Calculated properties

Br loss from MoBr₃* to give MoBr₂* and Br* on the Si-terminated (110) facet of Mo₃Si already carrying 17.7 Si adatoms per nm², lateral cell area: 1.35 nm² by harmonic transition-state theory on r²SCAN+rVV10//rev-vdW-DF2 (remark: the same calculation in rev-vdW-DF2 missed its lab check on clean surfaces' barriers; the surface itself rearranges; an adsorbed state may be short-lived; the search may have missed a lower arrangement of the layer) -> log10 of the forward rate constant in s⁻¹ (200 °C) 11.2, log10 of the forward rate constant in s⁻¹ (300 °C) 11.4, log10 of the forward rate constant in s⁻¹ (400 °C) 11.5
anatase TiO₂ (I4₁/amd), hydrogen-yttrium pair (Hᵢ–Y_Ti), charge +1, spin 1/2, about Cs symmetry, nucleus: H with 1 O at 0.97 Å, part of the defect, 4.98 Å from the atom with the most spin by DFT-HSE06 (remark: a lower, rearranged state exists) -> principal ¹H hyperfine value (smallest in size) -0.52 MHz, principal ¹H hyperfine value (middle in size) -0.63 MHz, principal ¹H hyperfine value (largest in size) 1.12 MHz
zero-bias junction of FE Hf₀.₅Zr₀.₅O₂(001) (Pca2_1) with Ti-terminated TiN(111) on both sides, t = 8 cation planes, cation-ordered alloy, rock-salt TiN strained to lattice-match the film, sharp single-domain model, P measured from the cubic fluorite phase, W substituted for the electrode metal in its first plane at the top interface, P directed away from the top interface by r²SCAN+rVV10 (remark: not checked against measurements; the film became distorted at an interface) -> out-of-plane zero-field polarization of the structure in the film's middle (counted from cubic fluorite) 45.5 μC/cm², electric displacement field in the film's middle 43.0 μC/cm², out-of-plane strain in the film's middle (relative to the bulk at the same in-plane lattice) 0.3 %, mean out-of-plane polar cation-anion offset in the bulk 0.29 Å
Si, selenium-gold pair (SeSi–AuSi), M_tot = 1 μ_B at q = 0, M_tot = 0 μ_B at q = -1 by DD-r²SCAN (remark: such values missed their lab check) -> emission width at 0 K (hole capture at charge -1) 0.12 eV
alpha-Al₂O₃ (R-3c), vacancy-gallium pair (VAl–GaAl), charge -2, spin 1/2, about C1 symmetry, nucleus: Al with 6 O at 1.83 to 1.96 Å, 1.86 Å from the atom with the most spin by DFT-HSE06 -> quadrupole coupling eQVzz/h of ²⁷Al -1.78 MHz, field-gradient asymmetry η 0.38, net spin on the atom (in its Voronoi cell) -0.007 electrons, net s spin on the atom (in its PAW sphere) -0.003 electrons, net p spin on the atom (in its PAW sphere) -0.005 electrons, net d spin on the atom (in its PAW sphere) -0.001 electrons
transition state for diffusion of C into the N-terminated ε-TaN(10-11) surface, 1.2 × 10¹⁴ C atoms/cm², between the preferred adsorption site and the preferred site up to 2.15 Å below the surface by rev-vdW-DF2 -> height of C above the clean surface's top atoms -0.73 Å, distance from C to the nearest N 1.36 Å, distance from C to the nearest Ta 2.16 Å, Bader charge of C -0.64 e
SiH₂Cl₂* → SiHCl₂* + H* on Si-precovered Co/Si-terminated CoSi(100) (13.7 Si/nm²), lateral cell area: 1.17 nm² by rev-vdW-DF2 (remark: this method missed its lab check on clean surfaces' barriers; it binds differently on the clean surface) -> energy of the transition state less that on the clean surface, both relative to the gas 1.40 eV
vacant O site near the amorphous HfO₂/monolayer WSe₂ interface, at a depth of 4.6 Å in amorphous HfO₂ from interface 1, 4-fold coordinated by Hf by TASK (remark: one site in one model; one charge is only metastable; the same calculation in HSE06 missed its lab check) -> transition level above valence band of monolayer WSe2 (+1/0) 1.62 eV